Relaxed structures from a DFT study of a Ge vacancy near the interface of GeO2 on Ge(001)

They can include metastable forms and reference structures, such as a clean host or a free molecule. Learned potentials proposed many of the starting structures, and made any amorphous part.

A periodic cell (Ge123H6O63, charge +2), relaxed in r2SCAN:
192
Lattice="11.3532 0 0 0 11.3532 0 0.4811 -0.3806 28.5721" pbc="T T T"
H 4.386 9.247 0.081
O 4.972 4.877 0.164
O 5.803 0.541 0.6
O 8.585 8.235 0.817
O 3.176 2.814 0.86
H 11.156 5.414 1.03
Ge 7.221 1.323 1.334
Ge 2.038 7.401 1.283
Ge 9.779 9.468 1.329
Ge 1.974 1.635 1.443
Ge 4.289 4.016 1.545
Ge 10.177 4.352 1.524
Ge 3.872 9.14 1.497
Ge 7.467 7.095 1.655
Ge 0.208 8.375 2.669
Ge 8.607 11.148 2.727
Ge 3.065 11.158 2.706
Ge 0.165 2.739 2.757
Ge 2.942 5.624 2.795
Ge 5.943 2.768 2.85
Ge 5.751 8.329 2.873
Ge 8.753 5.582 3.038
Ge 4.506 1.231 4.144
Ge 10.08 1.27 4.125
Ge 1.53 9.87 4.143
Ge 1.541 4.158 4.199
Ge 7.195 9.778 4.243
Ge 7.271 4.163 4.335
Ge 4.425 6.904 4.307
Ge 10.221 7.032 4.282
Ge 3.022 2.696 5.533
Ge 2.974 8.424 5.59
Ge 0.107 11.23 5.602
Ge 8.717 2.732 5.685
Ge 0.225 5.605 5.715
Ge 8.683 8.334 5.714
Ge 5.872 11.24 5.677
Ge 5.824 5.507 5.763
Ge 1.576 1.304 6.944
Ge 4.418 9.814 7.006
Ge 7.274 1.317 7.076
Ge 4.376 4.064 7.063
Ge 10.172 4.181 7.091
Ge 1.628 7.03 7.089
Ge 10.085 9.819 7.067
Ge 7.287 6.827 7.23
Ge 2.992 -0.095 8.418
Ge 8.682 -0.108 8.505
Ge 0.212 2.72 8.478
Ge 5.854 2.737 8.499
Ge 3.018 5.56 8.485
Ge 0.144 8.391 8.506
Ge 5.841 8.396 8.487
Ge 7.305 4.446 9.52
Ge 9.991 6.782 9.589
Ge 4.399 1.3 9.846
Ge 1.583 9.854 9.832
Ge 10.105 1.339 9.88
Ge 1.602 4.141 9.903
Ge 4.415 7.006 9.9
Ge 7.252 9.822 9.904
Ge 8.651 2.941 11.104
Ge 5.875 5.564 11.243
Ge 11.471 5.589 11.219
Ge 8.721 8.3 11.194
Ge 5.787 -0.1 11.292
Ge 11.54 -0.11 11.29
Ge 3.023 2.715 11.319
Ge 3.003 8.46 11.283
Ge 7.206 1.471 12.5
Ge 1.556 7.024 12.599
Ge 10.128 9.771 12.627
Ge 1.621 1.262 12.722
Ge 4.446 4.162 12.691
Ge 10.091 4.188 12.677
Ge 7.242 6.991 12.675
Ge 4.381 9.859 12.765
Ge 8.633 -0.008 13.819
Ge 5.852 2.748 14.142
Ge 11.547 2.721 14.07
Ge 2.97 5.614 14.068
Ge 8.681 5.622 14.142
Ge 5.799 8.378 14.138
Ge 11.581 8.383 14.131
Ge 2.985 -0.104 14.293
Ge 10.06 1.255 15.332
Ge 7.304 9.911 15.273
Ge 1.614 4.153 15.464
Ge 7.261 4.194 15.537
Ge 4.524 1.282 15.641
Ge 10.159 6.984 15.557
Ge 4.258 7.051 15.588
Ge 1.551 9.78 15.719
Ge 9.156 8.987 16.569
Ge 10.888 10.8 16.732
Ge 8.925 2.874 16.783
Ge 6.022 -0.212 16.904
Ge 3.316 3.058 16.928
Ge 11.341 5.28 16.917
Ge 5.642 5.485 16.893
O 10.111 4.069 17.263
Ge 2.944 8.408 17.305
O 4.482 4.28 17.49
H 6.92 0.636 17.8
O 6.349 6.478 18.175
O 8.383 8.844 18.163
O 10.822 0.195 18.344
O 8.443 2.157 18.323
H 0.566 5.595 18.276
O 2.503 2.496 18.386
Ge 4.707 9.735 18.41
O 2.075 7.423 18.561
O 3.966 -0.247 19.242
O 10.667 7.513 19.292
O 6.78 3.943 19.561
O 1.105 9.739 19.639
Ge 9.191 8.414 19.657
O 5.512 8.76 19.657
Ge 8.265 3.024 19.834
Ge 6.351 7.229 19.77
Ge 0.943 8.004 19.795
Ge 11.087 10.805 19.903
Ge 2.623 2.97 20.074
O 9.69 3.97 20.134
O 3.89 4.15 20.248
O 7.965 7.468 20.439
O 1.158 3.799 20.489
O 9.715 9.865 20.49
Ge 5.534 4.407 20.727
Ge 3.985 0.236 20.916
O 5.637 6.139 20.945
O 11.514 0.733 20.965
O 2.865 1.559 21.064
O 8.056 1.916 21.162
O 5.615 0.712 21.316
Ge 10.979 3.891 21.315
O 1.222 7.596 21.466
O 3.517 10.219 21.875
Ge 6.589 1.911 22.123
O 10.869 5.433 22.08
O 5.901 3.526 22.19
O 10.705 2.743 22.592
O 5.692 8.405 22.582
Ge 11.241 1.084 22.658
Ge 0.414 6.732 22.779
O 10.06 -0.029 23.241
Ge 4.427 9.494 23.174
O 3.405 2.828 23.605
O 10.444 7.562 23.62
O 1.292 0.96 23.693
O 7.704 6.418 23.713
O 6.999 1.514 23.752
Ge 6.115 7.173 23.785
O 1.7 6.253 23.868
H 3.927 3.534 24.009
O 4.668 6.141 23.968
O 3.221 8.631 24.097
O 5.029 10.827 24.136
Ge 3.178 6.941 24.539
Ge 2.108 2.218 24.595
Ge 9.239 6.721 24.61
O 7.93 10.341 24.64
Ge 6.567 0.086 24.653
Ge 9.531 -0.286 24.897
O 0.996 3.528 24.895
O 10.043 5.241 25.108
O 6.027 8.236 25.191
O 10.488 9.782 25.577
H 9.513 0.975 25.735
O 2.819 1.49 26.019
Ge 11.234 4.296 25.977
O 8.744 7.622 26.044
O 6.412 0.661 26.303
O 3.064 6.719 26.276
Ge 7.1 8.008 26.534
O 1.718 10.148 26.521
O 10.37 2.994 26.794
Ge 11.521 9.446 26.913
O 11.774 7.723 26.981
Ge 2.663 0.135 27.087
O 0.846 5.09 27.218
O 6.4 6.592 27.283
Ge 1.72 6.614 27.415
O 6.908 9.435 27.53
O 4.196 10.765 27.529
Ge 5.94 10.919 27.566
O 8.066 4.272 27.683
Ge 9.353 3.192 28.215
Ge 6.947 5.401 28.441
O 10.806 9.936 28.447
O 1.778 0.663 28.509
O 8.659 1.597 28.567

A periodic cell (Ge123H6O63, net moment 2 μB), relaxed in r2SCAN:
192
Lattice="11.3532 0 0 0 11.3532 0 0.4811 -0.3806 28.5721" pbc="T T T"
O 4.982 4.864 0.143
H 4.373 9.273 0.08
O 5.794 0.568 0.584
O 3.173 2.821 0.839
O 8.576 8.23 0.803
H 11.155 5.416 1.024
Ge 7.216 1.353 1.325
Ge 2.042 7.418 1.301
Ge 9.767 9.469 1.323
Ge 1.977 1.647 1.45
Ge 4.282 4.026 1.539
Ge 10.182 4.361 1.545
Ge 3.873 9.16 1.503
Ge 7.46 7.107 1.678
Ge 0.203 8.386 2.667
Ge 3.062 11.171 2.723
Ge 8.606 11.174 2.684
Ge 0.179 2.745 2.772
Ge 5.931 2.787 2.847
Ge 2.946 5.629 2.796
Ge 5.742 8.352 2.884
Ge 8.75 5.593 3.054
Ge 10.079 1.26 4.107
Ge 4.501 1.253 4.162
Ge 1.537 4.185 4.223
Ge 7.189 9.84 4.208
Ge 1.527 9.873 4.156
Ge 7.267 4.163 4.344
Ge 4.426 6.907 4.319
Ge 10.229 7.049 4.288
Ge 3.036 2.732 5.559
Ge 2.962 8.412 5.607
Ge 8.672 8.407 5.64
Ge 0.112 11.245 5.608
Ge 8.739 2.718 5.651
Ge 0.163 5.565 5.745
Ge 5.865 11.257 5.688
Ge 5.879 5.565 5.784
Ge 1.565 1.338 6.958
Ge 4.418 9.809 7.015
Ge 7.292 1.328 7.073
Ge 4.424 4.105 7.08
Ge 9.991 4.238 7.146
Ge 1.593 7.001 7.092
Ge 10.073 9.832 7.06
Ge 7.437 6.884 7.187
Ge 2.982 -0.09 8.428
Ge 8.681 -0.1 8.498
Ge 0.154 2.764 8.454
Ge 5.907 2.769 8.499
Ge 3.018 5.564 8.486
Ge 5.889 8.374 8.461
Ge 11.45 8.363 8.481
Ge 7.431 4.353 9.68
Ge 9.9 6.846 9.716
Ge 4.413 1.327 9.836
Ge 1.573 9.818 9.823
Ge 10.129 1.324 9.884
Ge 1.577 4.145 9.892
Ge 4.454 6.991 9.886
Ge 7.237 9.836 9.899
Ge 8.703 2.841 11.196
Ge 5.897 5.543 11.248
Ge 11.442 5.578 11.225
Ge 0.199 -0.129 11.273
Ge 5.771 -0.1 11.281
Ge 3.023 2.724 11.303
Ge 3.011 8.44 11.258
Ge 8.66 8.365 11.265
Ge 7.202 1.43 12.537
Ge 1.558 7.009 12.599
Ge 1.629 1.256 12.707
Ge 4.447 4.162 12.706
Ge 10.106 4.164 12.721
Ge 7.226 6.979 12.709
Ge 10.131 9.792 12.653
Ge 4.378 9.842 12.759
Ge 8.628 -0.024 13.844
Ge 2.961 5.607 14.046
Ge 5.856 2.732 14.135
Ge 11.57 2.689 14.07
Ge 8.677 5.608 14.14
Ge 5.776 8.374 14.141
Ge 11.579 8.382 14.115
Ge 2.99 -0.112 14.272
Ge 10.059 1.248 15.345
Ge 7.313 9.879 15.284
Ge 1.632 4.126 15.466
Ge 4.523 1.272 15.643
Ge 7.262 4.179 15.553
Ge 4.256 7.023 15.598
Ge 10.17 6.966 15.55
Ge 1.552 9.775 15.716
Ge 9.161 8.954 16.553
Ge 10.884 10.772 16.709
Ge 8.947 2.884 16.768
Ge 6.031 -0.221 16.887
Ge 3.331 3.044 16.907
Ge 11.355 5.269 16.874
Ge 5.632 5.463 16.868
O 10.126 4.071 17.305
Ge 2.947 8.399 17.275
O 4.491 4.256 17.52
H 6.916 0.622 17.803
H 0.598 5.63 18.215
O 6.372 6.447 18.159
O 8.398 8.832 18.164
O 10.807 0.163 18.336
O 8.469 2.153 18.317
O 2.513 2.477 18.376
Ge 4.709 9.721 18.374
O 2.1 7.432 18.58
O 3.963 11.084 19.231
O 10.68 7.499 19.322
O 6.75 3.905 19.546
O 5.511 8.746 19.634
Ge 6.356 7.218 19.734
Ge 9.195 8.399 19.655
O 1.109 9.742 19.677
Ge 8.255 3.016 19.813
Ge 0.96 8.004 19.796
Ge 11.074 10.793 19.895
Ge 2.611 2.956 20.053
O 9.642 4.003 20.171
O 3.855 4.154 20.285
O 7.961 7.457 20.434
O 1.131 3.765 20.469
O 9.712 9.849 20.502
Ge 5.516 4.402 20.706
Ge 3.976 0.222 20.894
O 5.639 6.131 20.921
O 11.49 0.733 20.953
O 2.86 1.548 21.052
O 8.047 1.904 21.144
O 5.604 0.697 21.322
Ge 10.963 3.89 21.307
O 1.245 7.586 21.471
O 3.511 10.217 21.876
Ge 6.58 1.909 22.103
O 10.889 5.423 22.095
O 5.893 3.522 22.174
Ge 11.23 1.086 22.645
O 10.691 2.742 22.588
O 5.698 8.411 22.582
Ge 0.43 6.73 22.778
O 10.051 -0.024 23.238
Ge 4.428 9.498 23.169
O 3.39 2.825 23.593
O 10.456 7.563 23.615
O 1.278 0.962 23.686
O 6.995 1.517 23.735
O 7.714 6.426 23.713
Ge 6.124 7.181 23.784
O 1.711 6.254 23.877
H 3.912 3.534 23.989
O 4.678 6.148 23.967
O 3.229 8.633 24.099
O 5.03 10.828 24.134
Ge 3.188 6.944 24.547
Ge 6.567 0.094 24.645
Ge 2.095 2.22 24.588
Ge 9.25 6.73 24.611
O 7.929 10.348 24.633
Ge 9.531 -0.285 24.895
O 0.987 3.532 24.889
O 10.049 5.25 25.11
O 6.037 8.239 25.192
O 10.492 9.782 25.56
H 9.514 0.973 25.738
O 2.809 1.499 26.013
Ge 11.241 4.308 25.985
O 8.75 7.635 26.039
O 6.416 0.675 26.29
O 3.086 6.718 26.281
Ge 7.106 8.015 26.543
O 1.711 10.169 26.497
O 10.374 3.011 26.8
O 11.802 7.721 26.929
Ge 11.527 9.441 26.898
Ge 2.662 0.142 27.085
O 0.87 5.098 27.21
O 6.406 6.607 27.293
Ge 1.741 6.625 27.431
O 6.924 9.459 27.515
O 4.203 10.761 27.477
Ge 5.944 10.935 27.559
O 8.094 4.325 27.68
Ge 9.357 3.219 28.228
O 10.804 9.919 28.425
O 1.788 0.655 28.512
O 8.626 1.634 28.535
Ge 6.947 5.414 28.462

A periodic cell (Ge123H6O63, charge +1, net moment 1 μB), relaxed in r2SCAN:
192
Lattice="11.3532 0 0 0 11.3532 0 0.4811 -0.3806 28.5721" pbc="T T T"
H 4.384 9.265 0.09
O 4.964 4.898 0.178
O 5.8 0.564 0.593
O 8.586 8.235 0.817
O 3.18 2.823 0.861
H 11.155 5.425 1.028
Ge 7.221 1.34 1.335
Ge 2.051 7.405 1.305
Ge 9.78 9.468 1.334
Ge 1.979 1.646 1.45
Ge 10.181 4.365 1.537
Ge 3.876 9.151 1.508
Ge 4.285 4.028 1.56
Ge 7.468 7.103 1.672
Ge 0.213 8.377 2.679
Ge 3.066 11.168 2.72
Ge 8.61 11.163 2.707
Ge 0.174 2.75 2.765
Ge 2.946 5.628 2.825
Ge 5.942 2.785 2.857
Ge 5.751 8.341 2.884
Ge 8.755 5.592 3.053
Ge 10.085 1.266 4.11
Ge 4.505 1.249 4.157
Ge 1.524 4.176 4.233
Ge 7.19 9.816 4.224
Ge 1.535 9.872 4.154
Ge 4.446 6.908 4.335
Ge 10.227 7.039 4.298
Ge 7.279 4.166 4.352
Ge 3.033 2.725 5.553
Ge 2.969 8.414 5.604
Ge 0.12 11.25 5.601
Ge 8.735 2.713 5.663
Ge 8.689 8.396 5.669
Ge 5.862 11.247 5.683
Ge 0.157 5.567 5.766
Ge 5.896 5.554 5.808
Ge 1.576 1.328 6.955
Ge 4.41 9.817 7.014
Ge 7.29 1.309 7.065
Ge 4.409 4.103 7.072
Ge 1.607 7.003 7.088
Ge 10.081 9.851 7.058
Ge 10.037 4.178 7.168
Ge 7.404 6.919 7.243
Ge 2.984 -0.089 8.431
Ge 8.682 -0.098 8.503
Ge 0.189 2.731 8.475
Ge 5.863 2.723 8.468
Ge 3.019 5.566 8.488
Ge 0.141 8.411 8.458
Ge 5.859 8.41 8.485
Ge 7.358 4.273 9.654
Ge 9.957 6.94 9.693
Ge 1.591 9.836 9.842
Ge 4.393 1.317 9.854
Ge 10.136 1.314 9.89
Ge 1.585 4.147 9.895
Ge 4.443 7 9.889
Ge 7.23 9.855 9.907
Ge 8.716 2.848 11.185
Ge 5.904 5.558 11.233
Ge 11.432 5.584 11.205
Ge 0.203 -0.126 11.287
Ge 5.768 -0.092 11.294
Ge 3.021 2.731 11.314
Ge 3.013 8.445 11.271
Ge 8.654 8.379 11.261
Ge 7.195 1.445 12.536
Ge 1.549 7.02 12.596
Ge 1.629 1.263 12.718
Ge 4.454 4.163 12.703
Ge 10.099 4.183 12.716
Ge 7.237 6.98 12.704
Ge 10.139 9.793 12.66
Ge 4.379 9.847 12.77
Ge 8.628 -0.016 13.839
Ge 2.96 5.614 14.037
Ge 5.859 2.744 14.143
Ge 11.565 2.702 14.068
Ge 8.68 5.617 14.149
Ge 5.781 8.374 14.139
Ge 11.581 8.385 14.124
Ge 2.99 -0.106 14.281
Ge 10.057 1.256 15.344
Ge 7.311 9.886 15.282
Ge 1.634 4.133 15.464
Ge 4.524 1.276 15.648
Ge 7.263 4.191 15.56
Ge 4.253 7.03 15.596
Ge 10.173 6.973 15.561
Ge 1.553 9.783 15.723
Ge 9.164 8.966 16.556
Ge 10.886 10.785 16.714
Ge 8.942 2.888 16.773
Ge 6.031 -0.218 16.89
Ge 3.328 3.046 16.913
Ge 11.36 5.272 16.882
Ge 5.627 5.471 16.871
O 10.131 4.072 17.29
Ge 2.948 8.406 17.282
O 4.491 4.257 17.511
H 6.924 0.627 17.795
H 0.604 5.621 18.225
O 6.354 6.467 18.155
O 8.396 8.841 18.16
O 10.809 0.171 18.337
O 8.462 2.159 18.317
O 2.505 2.485 18.375
Ge 4.711 9.728 18.387
O 2.096 7.43 18.569
O 3.967 11.094 19.234
O 10.678 7.501 19.303
O 6.764 3.925 19.549
O 5.513 8.754 19.642
Ge 6.353 7.221 19.741
Ge 9.195 8.401 19.652
O 1.109 9.738 19.659
Ge 8.26 3.022 19.819
Ge 0.955 8.001 19.791
Ge 11.079 10.793 19.896
Ge 2.614 2.962 20.056
O 9.661 3.993 20.159
O 3.868 4.152 20.268
O 7.963 7.456 20.427
O 1.142 3.78 20.477
O 9.716 9.848 20.497
Ge 5.522 4.405 20.71
Ge 3.98 0.229 20.902
O 5.635 6.136 20.925
O 11.501 0.728 20.955
O 2.863 1.553 21.053
O 8.05 1.909 21.147
O 5.608 0.702 21.323
Ge 10.97 3.888 21.311
O 1.236 7.583 21.464
O 3.514 10.22 21.877
Ge 6.584 1.912 22.108
O 10.881 5.42 22.101
O 5.896 3.526 22.177
Ge 11.241 1.081 22.648
O 10.698 2.736 22.588
O 5.697 8.41 22.584
Ge 0.425 6.73 22.777
O 10.067 -0.036 23.242
Ge 4.43 9.5 23.172
O 3.399 2.834 23.601
O 10.454 7.564 23.619
O 1.291 0.962 23.687
O 7 1.519 23.739
O 7.711 6.425 23.715
Ge 6.121 7.18 23.786
O 1.707 6.258 23.878
H 3.915 3.546 23.999
O 4.675 6.147 23.972
O 3.228 8.636 24.102
O 5.033 10.828 24.14
Ge 3.186 6.947 24.546
Ge 6.571 0.095 24.647
Ge 2.103 2.222 24.59
Ge 9.247 6.73 24.612
O 7.934 10.349 24.64
Ge 9.538 -0.285 24.898
O 0.987 3.528 24.895
O 10.045 5.251 25.12
O 6.034 8.24 25.194
O 10.487 9.781 25.584
H 9.525 0.978 25.733
O 2.814 1.501 26.017
Ge 11.239 4.305 25.985
O 8.748 7.63 26.045
O 6.417 0.673 26.296
O 3.079 6.725 26.283
Ge 7.105 8.016 26.541
O 1.716 10.166 26.513
O 10.37 3.01 26.804
Ge 11.529 9.447 26.915
O 11.794 7.726 26.975
Ge 2.666 0.146 27.088
O 0.865 5.095 27.217
O 6.405 6.606 27.296
Ge 1.738 6.619 27.429
O 6.916 9.451 27.527
O 4.202 10.77 27.509
Ge 5.945 10.933 27.563
O 8.063 4.29 27.694
Ge 9.353 3.211 28.228
O 10.816 9.931 28.45
O 1.788 0.667 28.514
Ge 6.943 5.415 28.46
O 8.652 1.616 28.563

A periodic cell (Ge123H6O63, charge -3, net moment 1 μB), relaxed in r2SCAN:
192
Lattice="11.3532 0 0 0 11.3532 0 0.4811 -0.3806 28.5721" pbc="T T T"
O 5.013 4.813 0.119
H 4.346 9.301 0.092
O 5.779 0.59 0.582
O 3.175 2.817 0.829
O 8.566 8.216 0.786
H 11.128 5.414 1.015
Ge 7.212 1.373 1.34
Ge 2.039 7.437 1.339
Ge 9.752 9.456 1.336
Ge 1.982 1.653 1.482
Ge 4.287 4.021 1.544
Ge 3.872 9.175 1.527
Ge 10.181 4.357 1.585
Ge 7.457 7.114 1.715
Ge 0.182 8.384 2.696
Ge 8.605 11.183 2.67
Ge 0.19 2.743 2.804
Ge 2.956 5.623 2.797
Ge 3.057 11.179 2.756
Ge 5.929 2.796 2.871
Ge 5.735 8.363 2.91
Ge 8.745 5.595 3.087
Ge 10.065 1.256 4.123
Ge 4.501 1.26 4.199
Ge 1.548 4.201 4.25
Ge 1.521 9.869 4.185
Ge 7.203 9.859 4.217
Ge 4.417 6.895 4.336
Ge 10.223 7.046 4.336
Ge 7.265 4.161 4.386
Ge 3.042 2.74 5.584
Ge 2.955 8.401 5.626
Ge 8.634 8.41 5.65
Ge 0.102 11.242 5.628
Ge 8.77 2.725 5.675
Ge 5.874 11.265 5.706
Ge 0.151 5.53 5.772
Ge 5.887 5.597 5.811
Ge 1.565 1.338 6.982
Ge 4.42 9.804 7.034
Ge 7.29 1.352 7.096
Ge 4.45 4.104 7.107
Ge 1.567 7.001 7.113
Ge 10.074 9.807 7.077
Ge 9.913 4.3 7.229
Ge 7.5 6.844 7.243
Ge 2.982 -0.096 8.423
Ge 11.493 2.776 8.423
Ge 5.901 8.363 8.433
Ge 8.682 -0.101 8.499
Ge 3.016 5.563 8.489
Ge 11.39 8.301 8.544
Ge 5.965 2.826 8.568
Ge 7.599 4.519 9.559
Ge 9.724 6.657 9.579
Ge 4.429 1.335 9.81
Ge 1.558 9.795 9.794
Ge 10.124 1.339 9.886
Ge 1.56 4.146 9.897
Ge 4.475 6.978 9.891
Ge 7.245 9.815 9.904
Ge 8.662 2.873 11.149
Ge 5.935 5.49 11.203
Ge 11.406 5.614 11.179
Ge 8.7 8.313 11.211
Ge 3.007 8.43 11.241
Ge 0.198 -0.14 11.253
Ge 5.774 -0.1 11.265
Ge 3.03 2.721 11.286
Ge 7.224 1.428 12.515
Ge 1.55 6.982 12.579
Ge 10.107 9.78 12.623
Ge 1.627 1.251 12.686
Ge 4.455 4.177 12.685
Ge 10.114 4.151 12.685
Ge 7.217 6.976 12.672
Ge 4.381 9.832 12.739
Ge 8.629 -0.031 13.828
Ge 11.569 2.683 14.049
Ge 2.96 5.599 14.033
Ge 5.859 2.727 14.107
Ge 8.673 5.598 14.098
Ge 5.78 8.366 14.121
Ge 11.573 8.377 14.085
Ge 2.992 -0.122 14.25
Ge 10.064 1.238 15.332
Ge 7.318 9.868 15.271
Ge 1.629 4.118 15.454
Ge 7.27 4.17 15.535
Ge 10.163 6.952 15.519
Ge 4.524 1.27 15.619
Ge 4.262 7.01 15.585
Ge 1.55 9.759 15.695
Ge 9.162 8.936 16.537
Ge 10.885 10.757 16.691
Ge 8.962 2.884 16.753
Ge 11.351 5.265 16.847
Ge 6.033 -0.222 16.867
Ge 3.338 3.043 16.887
Ge 5.638 5.45 16.85
O 10.132 4.067 17.337
Ge 2.942 8.378 17.256
O 4.494 4.251 17.534
H 6.901 0.607 17.814
H 0.592 5.66 18.184
O 6.397 6.406 18.173
O 8.404 8.818 18.166
O 10.809 0.154 18.334
O 8.487 2.147 18.32
Ge 4.704 9.708 18.338
O 2.527 2.468 18.377
O 2.12 7.438 18.623
O 3.958 11.065 19.23
O 10.685 7.497 19.373
O 6.736 3.875 19.548
O 5.505 8.738 19.623
Ge 6.361 7.217 19.718
Ge 9.194 8.403 19.657
O 1.108 9.75 19.73
Ge 8.254 3.006 19.803
Ge 0.97 8.009 19.814
Ge 11.064 10.797 19.891
Ge 2.613 2.95 20.042
O 9.617 4.018 20.202
O 3.839 4.161 20.317
O 7.957 7.469 20.446
O 1.126 3.745 20.479
O 9.701 9.858 20.507
Ge 5.511 4.405 20.699
Ge 3.977 0.21 20.882
O 5.65 6.131 20.921
O 11.477 0.742 20.953
O 2.874 1.547 21.055
O 8.046 1.9 21.146
O 5.602 0.685 21.33
Ge 10.959 3.891 21.308
O 1.258 7.59 21.495
O 3.511 10.217 21.886
Ge 6.576 1.909 22.096
O 10.902 5.421 22.104
O 5.889 3.522 22.17
Ge 11.235 1.094 22.644
O 10.683 2.747 22.594
O 5.707 8.414 22.596
Ge 0.441 6.728 22.79
O 10.059 -0.012 23.249
Ge 4.431 9.496 23.175
O 3.385 2.85 23.611
O 10.463 7.56 23.624
O 1.291 0.977 23.676
O 6.982 1.524 23.734
O 7.723 6.428 23.72
Ge 6.134 7.184 23.799
O 1.727 6.243 23.879
H 3.904 3.557 24.011
O 4.69 6.147 23.969
O 3.236 8.624 24.104
O 5.032 10.828 24.136
Ge 2.09 2.232 24.603
Ge 9.258 6.732 24.628
Ge 3.197 6.936 24.565
O 7.931 10.358 24.612
Ge 6.565 0.1 24.651
Ge 9.53 -0.281 24.904
O 0.966 3.53 24.892
O 10.054 5.249 25.11
O 6.049 8.236 25.206
O 10.484 9.781 25.557
H 9.505 0.976 25.749
O 2.804 1.517 26.025
Ge 11.239 4.312 26.011
O 8.752 7.642 26.045
O 6.425 0.679 26.292
O 3.106 6.696 26.288
O 1.688 10.218 26.463
Ge 7.108 8.009 26.573
O 10.374 3.016 26.817
O 0.494 7.726 26.84
Ge 11.534 9.438 26.892
Ge 2.66 0.154 27.103
O 0.882 5.113 27.206
O 6.412 6.601 27.312
O 4.209 10.751 27.413
Ge 1.759 6.642 27.46
O 6.942 9.478 27.503
Ge 5.943 10.943 27.571
O 8.132 4.371 27.675
Ge 9.357 3.234 28.26
O 10.812 9.886 28.415
O 1.798 0.646 28.531
O 8.581 1.662 28.511
Ge 6.957 5.408 28.499
